{"formula": "GdSiI", "sg": "P-3m1", "xc": "r2SCAN+rVV10", "magnetic moment per atom [Bohr magnetons per atom]": 0.0}
{"formula": "RbCr2OSe2", "sg": "P4/mmm", "xc": "DFT (r2SCAN)", "magnetic moment per atom [Bohr magnetons per atom]": 0.0}
{"formula": "SrCaCu2", "sg": "Amm2", "xc": "DFT (r2SCAN)", "atomic volume [Å^3/atom]": 26}
{"formula": "La3Pd3Bi4", "sg": "I-43d", "xc": "r2SCAN+rVV10", "crystallographic density Dx [g/cc]": 9.95, "decomposition energy (negative if stable) [meV/atom]": 14, "cohesive energy (E_coh) [eV atom⁻¹]": 4.59, "DOS at EF [per eV per atom]": 0.70}
{"formula": "Ni2SbP3", "sg": "Pc", "xc": "DFT (r2SCAN)", "formation energy per atom [eV atom⁻¹]": -0.2}
{"formula": "SnTaS3", "sg": "Pma2", "xc": "DFT (r2SCAN)", "atomic volume [Å^3/atom]": 23}
{"formula": "NaMgBe3F9", "sg": "R3", "xc": "DFT (r2SCAN)", "formation energy per atom [eV atom⁻¹]": -3.5}
{"formula": "Cs2LiScAu6", "sg": "Fm-3m", "xc": "hybrid DFT (HSE06)", "calculated band gap [eV]": 0.0}
{"formula": "Ra2Fe2OSe2F2", "sg": "I4/mmm", "xc": "DFT (r2SCAN)", "calculated band gap [eV]": 0.8}
{"formula": "RbAg3S2", "sg": "P-3m1", "xc": "hybrid DFT (HSE06)", "calculated band gap [eV]": 2.6}
{"formula": "Ti4CrBeTe2", "sg": "I4/mcm", "xc": "DFT (r2SCAN)", "magnetic moment per atom [Bohr magnetons per atom]": 0.0}
{"formula": "NaNi3O4", "sg": "Immm", "xc": "r2SCAN+U", "remark": "the magnetic order is undecided", "maximum local magnetic moment [μB]": 1.67, "magnetic polarization J [T]": 0.16, "unsigned degree of spin polarisation at EF [%]": 100, "min(E_non-FM) − EFM [meV per magnetic atom]": -66}